Simulation summary

We ran rev-vdW-DF2 on PF3 adsorbed on I-precovered Ru(0001) with 2.5 I atoms per nm² (1.59 nm² cell) (remark: the layer rearranges into a lower form than its reference; the search may have missed a lower arrangement of the layer) and found that its sum of net atomic Bader charges over the adsorbate is -0.13 e, its work function change upon adsorption, ΔΦ is 0.15 eV and its highest adsorbate normal-mode frequency (harmonic approximation) is 790 cm⁻¹.
We ran r2SCAN+rVV10 on SiMe3Cl adsorbed on GaN(0001), with NH2 on three in four of the top Ga atoms and NH3 on the rest (coverage 0.95 per nm², intact) (remark: the slab has an unscreened polarization field) and found that its adsorbate charge state from Bader charge analysis (net charge, electron gain negative) is 0.00 e and its ΔE_vac on adsorption is -0.39 eV.
We ran r2SCAN+rVV10 on SiMe3(OMe) adsorbed on bare C54-TiSi2(001) (coverage 0.64 per nm², intact) (remark: the thin slab distorts; the surface is metastable, as it has a lower form; at best metastable, as a reacted form is lower in r2SCAN+rVV10; a bond of the surface opens) and found that its adsorbate charge state from Bader charge analysis (net charge, electron gain negative) is -0.05 e and its adsorption-induced work function change is -0.67 eV.
When AlH(N(CH3)3) adsorbed on Co(0001) is calculated with rev-vdW-DF2, the sum of net atomic Bader charges over the adsorbate is 1.22 e, the work function shift on adsorption at 1 adsorbate per 0.85 nm² is -2.66 eV and the highest adsorbate normal-mode frequency (harmonic approximation) is 3039 cm⁻¹.
We ran rev-vdW-DF2 on NH adsorbed on Si-terminated ZrSi2(021) (axes c < a < b) and found that its sum of net atomic Bader charges over the adsorbate is -1.33 e, its work function shift on adsorption at 1 adsorbate per 0.92 nm² is -0.30 eV and its highest adsorbate normal-mode frequency (harmonic approximation) is 3415 cm⁻¹.
We ran r2SCAN+rVV10 on RuCp2 adsorbed on hydroxylated monoclinic ZrO2(-111), with 4.5 bridging OH per nm² (coverage 0.75 per nm², intact) and found that its adsorbate charge state from Bader charge analysis (net charge, electron gain negative) is 0.03 e and its ΔE_vac on adsorption is -0.46 eV.
We ran r2SCAN+rVV10 on dicobalt hexacarbonyl tert-butylacetylene adsorbed on bare α-quartz SiO2(0001), closed by siloxane bridges (coverage 0.70 per nm², intact) and found that its adsorbate charge state from Bader charge analysis (net charge, electron gain negative) is 0.00 e and its ΔE_vac on adsorption is 0.24 eV.
We ran rev-vdW-DF2 on Al(Me-amd)(CH3) adsorbed on Cu(111) (Me-amd: N,N'-dimethylacetamidinate) and found that its sum of net atomic Bader charges over the adsorbate is 0.51 e, its work function shift on adsorption at 1 adsorbate per 0.9 nm² is -1.07 eV and its highest adsorbate normal-mode frequency (harmonic approximation) is 3054 cm⁻¹.